Computed values

When Cr on a lattice site in Ge (at the measured lattice, charge -1, spin 3/2, about C3v symmetry, nucleus: Ge with 4 Ge at 2.45 to 2.46 Å, 3.97 Å from the atom with the most spin, mean of 6 alike) is calculated with HSE06 (remark: may be spin-contaminated; sensitive to the k-mesh; the isotropic part lacks core polarization), the ⁷³Ge isotropic HF parameter a is -1.48 MHz and the uniaxial part (A∥ − A_iso)/2 of the Ge-73 hyperfine tensor is 0.32 MHz.